Calculated properties

compound; symmetry; system; functional; remark; result; observed
Nb4Mo; -; slab model of the (110) surface, roughly 10 Å in thickness, a {310} face of the cubic parent, outermost niobium substituted with tungsten; hybrid DFT (HSE06); -; density of states within about 0.2 eV of the Fermi level 0.786 states/eV per atom; -
MgLaPd2Ga; I-4m2; Ca on the La site, 1 of 5 replaced; DFT (r2SCAN); -; density of states within about 0.4 eV of the Fermi level 0.520 states/eV per atom; -
MgMn2O4; Fddd; -; M06-HF; -; "theoretical widest gap near the Fermi level 11.82 eV; theoretical gap between filled and empty levels 11.82 eV; largest spin moment on one atom 3.753 μB"; -
ScIrGa2; P2_1/m; (0 0 1) surface, 9.6 Å thick film; DFT (PBEsol); -; density of states within about 0.2 eV of the Fermi level 0.484 states/eV per atom; -
Co3CuAl; P2/m; -; EAM (force field); -; "shear modulus (Hill average) 44.29 GPa; Young's modulus (Hill average) 118.4 GPa; highest zone-centre vibration of the computed cell 396.4 cm⁻¹; energy of mixing from Cu4Al and Co4Al in the R-3m structure 20.55 meV/atom; Poisson's ratio (Hill average) 0.336; longitudinal speed of sound in a polycrystal 4.960 km/s"; -
ZrGe2N4; Cc; -; DFT (r2SCAN); doubtful: two programs disagree under PBEsol; formation energy -0.60 eV/atom; -
SrAgVO4; P2_1/m; Ti on the vanadium site, 1 of 4 replaced; hybrid DFT (HSE06); -; substitution energy 1.00 eV; -
Sr3CaPd4Ag4; Pmm2; -; DFT (r2SCAN); -; bulk modulus 73 GPa; -
ZrAu; P4/nmm; In on the Au site, 1 of 16 replaced; DFT (PBEsol); -; substitution energy 0.85 eV; -
MoIr6Rh; P-6m2; neutral Rh antisite on the Ir site (site 1 of 2), calculated in a cell of 24 atoms; hybrid DFT (HSE06); -; density of states within about 0.4 eV of the Fermi level 0.792 states/eV per atom; -
Sc2Cu3; I4/mmm; -; SG4; -; theoretical band gap 0.00 eV; -
Hf2TaSe3Te3; P3m1; -; HSE06+D3(BJ); -; density of states within about 0.4 eV of the Fermi level 0.287 states/eV per atom; -
Ti6In2N; Fm-3m; (1 1 1) surface, 14.3 Å thick film; DFT (PBEsol); -; work function 4.51 eV; -
TaMo3CN3; P3m1; -; vdW-DF-cx; -; density of states within about 0.4 eV of the Fermi level 0.337 states/eV per atom; -
Ti2Ir2SiGe; P-6m2; -; hybrid DFT (HSE06); -; theoretical band gap 0.00 eV; -
RhCo; P-3m1; -; DFT (LDA); -; net magnetic moment 0.82 μB/atom; -
BaMg2Ga6; Immm; -; r²SCAN+SOC; -; density of states within about 0.2 eV of the Fermi level 0.290 states/eV per atom; -
ScMnPt2; P4/mmm; Mo on the Mn site, 1 of 8 replaced; MS-B86bl; -; "density of states within about 0.4 eV of the Fermi level 0.486 states/eV per atom; spin polarisation near the Fermi level -32.15 %; largest spin moment on one atom 4.004 μB"; -
TiMo7; R-3m; -; hybrid DFT (HSE06); -; density of states within about 0.4 eV of the Fermi level 0.406 states/eV per atom; -
BaZn2Al; R-3m; -; SevenNet-l3i5 (machine-learned potential); -; formation energy -0.19 eV/atom; -
KHfO3; C2/m; neutral vacancy on the O sublattice (3-fold site), 40-atom simulation cell, with respect to the elemental phases; DFT (PBEsol); -; formation energy 6.55 eV; -
Sc2Pd4Zn3; C2/m; -; DFT (r2SCAN); -; formation energy -0.74 eV/atom; -
Cu6SnWSe8; F-43m; Mn substituting for Cu, 1 in 24; DFT (r2SCAN); -; "theoretical widest gap near the Fermi level 0.249 eV; theoretical gap between filled and empty levels 0.249 eV"; -
Nb3Zr3GeSi2; P-62m; -; optB88-vdW; -; theoretical band gap 0.00 eV; -
ZrSnSe4; Pmn21; Ta substituting for Zr, 1 in 4; rev-vdW-DF2; doubtful: it includes the strain energy of another functional's geometry; substitution energy 1.28 eV; -
AgInSnTe4; I-4; Pb substituting for Sn, 1 in 5; PET-OMat-S (machine-learned potential); -; substitution energy 0.54 eV; -
α-SnS; -; -; hybrid DFT (HSE06); -; "theoretical widest gap near the Fermi level 1.343 eV; theoretical gap between filled and empty levels 1.343 eV"; band gap = 1.08 eV (300 K, optical absorption)
Sr3Ni3Ga4; R3m; -; DFT (PBEsol); -; bulk modulus 66 GPa; -
Mg2Cd3S4Te; R3m; (11-20) surface, 6.3 Å thick film; DFT (r2SCAN); -; surface energy 0.47 J/m2; -
ordered Mg0.5Cd0.5Se; P-4m2; As on the Se site, 1 of 16 replaced; DFT (r2SCAN); -; "lattice constant a 4.258 Å; lattice constant c 6.078 Å; mean distance from the doped site to its 4 nearest neighbours 2.624 Å; change in volume per atom 0.125 %"; -
Cu2MgTiSTe3; Cm; -; DFT (r2SCAN); -; volume 26.1 Å³/atom; -
pyrite-type SnO2; Pa-3; Pb on the Sn site, 1 of 8 replaced; r²SCAN+rVV10; doubtful: it includes the strain energy of another functional's geometry; substitution energy 2.72 eV; -